DFT results

[GGA-PBEsol] CdSSeZn in R3m, point defect V_{Zn}×, relative to the pure elements, supercell of 28 atoms: energy of formation = 3.64 eV
[MACE-MPA-0 (machine-learned potential)] GaInS₂ in R3m, point defect V_{S}× (next to 3 In), relative to the pure elements, supercell of 28 atoms (remark: doubtful: it includes the strain energy of another functional's geometry): energy of formation = 1.49 eV
[GGA-PBEsol] Y3AlN4 in P-43m, neutral Al vacancy, 32-atom cell, from the pure elements (remark: doubtful): energy of formation = 6.74 eV
[GGA-PBEsol] fcc Ir in Fm-3m, neutral O interstitial, 27-atom cell, from the pure elements (remark: doubtful): energy of formation = 4.86 eV
[GGA-PBE] Al4SbAs3 in P-42m, neutral Al-on-As antisite (site 2 of 2), under +1.5% of biaxial strain in the (001) plane, 64-atom cell, from the pure elements (remark: doubtful: it includes the strain energy of another functional's geometry): energy of formation = 3.17 eV
[PET-OMAD-S (machine-learned potential)] PtSSe in P-3m1, point defect Sᵢ×, relative to the pure elements, supercell of 24 atoms (remark: doubtful: it includes the strain energy of another functional's geometry): energy of formation = 2.26 eV
[GGA-PBEsol] MoSe₃TeW in P3m1, point defect V_{Te}×, relative to the pure elements, supercell of 24 atoms (remark: doubtful: it includes the strain energy of another functional's geometry): energy of formation = 2.30 eV
[r2SCAN+D3(BJ)-ATM] Cl₄K₂Pt in P4/mmm, point defect V_{Cl}×, relative to the pure elements, supercell of 28 atoms: energy of formation = 3.20 eV
[GGA-PBEsol] NiO in R-3m, neutral O interstitial, 28-atom cell, O-rich: energy of formation = 1.53 eV
[MS2] Ge3SiO8 in C2, neutral O interstitial, 24-atom cell, from the pure elements (remark: doubtful: it includes the strain energy of another functional's geometry): energy of formation = 1.65 eV
[GGA-PBE] TaMoSe4 in P-6m2, neutral Mo vacancy, 24-atom cell, from the pure elements (remark: doubtful: it includes the strain energy of another functional's geometry): energy of formation = 4.76 eV
[r2SCAN+SOC] AuBe5-type Cu₅Lu, point defect V_{Cu}× (16-fold site), 24-atom simulation cell, Cu-rich chemical potentials (remark: doubtful: it includes the strain energy of another functional's geometry): energy of formation = 1.20 eV
[GGA-PBEsol] perovskite BaS₃Zr, point defect V_{Ba}×, relative to the pure elements, supercell of 40 atoms: energy of formation = 7.01 eV
[PET-OMAD-S (machine-learned potential)] CdS₄Zn₃ in P-43m, point defect Cd_{Zn}×, relative to the pure elements, supercell of 32 atoms: energy of formation = 0.44 eV
[BLYP] MnO₄Sn in P2/m, point defect V_{Mn}×, relative to the pure elements, supercell of 24 atoms (remark: doubtful: it includes the strain energy of another functional's geometry): energy of formation = 9.26 eV
[PET-OMat-S+D3(BJ) (machine-learned potential)] AlP in Pa-3, point defect V_{Al}×, 32-atom simulation cell, Al-rich chemical potentials: energy of formation = 3.48 eV
[GGA-PBEsol] C₄Hf₅N in R-3m, point defect Cᵢ×, relative to the pure elements, supercell of 30 atoms: energy of formation = 4.51 eV
[SevenNet-l3i5+D3(BJ) (machine-learned potential)] Al₂CS in Cm, point defect V_{Al}× (4-fold site), (11-20) biaxial strain ε = -1.6% (indexed on the ordered crystal's axes), 32 atoms per cell, elemental reference states: energy of formation = 4.32 eV
[DFT-LDA] SnSi3Ge4 in P-43m, neutral Sn-on-Ge antisite, 32-atom cell, from the pure elements: energy of formation = 0.34 eV
[PET-MAD-S 1.6 (machine-learned potential)] AuGa₂ in Fm-3m, point defect V_{Au}×, 24-atom simulation cell, Ga-rich chemical potentials: energy of formation = 0.97 eV
[DFT-LDA] S₃SeZr₂ in P3m1, point defect V_{S}× (site 2 of 3), relative to the pure elements, supercell of 24 atoms (remark: doubtful: it includes the strain energy of another functional's geometry): energy of formation = 4.04 eV
[r²SCAN] Y2AlSi2 in C2/m, neutral Y vacancy, under +1.5% of biaxial strain in the (001) plane, 35-atom cell, from the pure elements (remark: doubtful: it includes the strain energy of another functional's geometry): energy of formation = 4.17 eV
[PBE+D3(BJ)] Mo₄S₆SeTe in P3m1, point defect Seᵢ×, relative to the pure elements, supercell of 36 atoms: energy of formation = 1.51 eV
[GGA-PBE] MAX-phase CGaNb₂, point defect V_{C}×, relative to the pure elements, supercell of 32 atoms: energy of formation = 2.59 eV
[PBE+D3] AlInO₃ in C2/m, point defect Al_{In}×, relative to the pure elements, supercell of 30 atoms (remark: doubtful: it includes the strain energy of another functional's geometry): energy of formation = -3.53 eV
[DFT-LDA] GeSi₂ in P3m1, point defect Si_{Ge}× (site 2 of 4), 36-atom simulation cell, Si-rich chemical potentials: energy of formation = 0.02 eV
[r²SCAN] AsIn₅P₂Sb₂ in P1, point defect Asᵢ×, relative to the pure elements, supercell of 30 atoms: energy of formation = 2.31 eV
[GGA-PBEsol] Cd₃S₅SeZn₃ in P3m1, point defect V_{Cd}× (site 1 of 3), relative to the pure elements, supercell of 36 atoms: energy of formation = 3.65 eV
[MACE-MPA-0 (machine-learned potential)] C₂GeSi in P3m1, point defect C_{Si}× (site 2 of 2), relative to the pure elements, supercell of 32 atoms: energy of formation = 4.39 eV
[GGA-PBE] Al₂AsGa₂P₃ in Pmm2, point defect V_{Al}×, relative to the pure elements, supercell of 32 atoms: energy of formation = 4.62 eV
[GGA-PBEsol] SiTi in Cmmm, point defect V_{Ti}×, 32-atom simulation cell, Si-rich chemical potentials: energy of formation = 0.34 eV
[MACE-MPA-0 (machine-learned potential)] BaSrTiO4 in I4mm, neutral Ba-on-Sr antisite, 35-atom cell, from the pure elements: energy of formation = 0.29 eV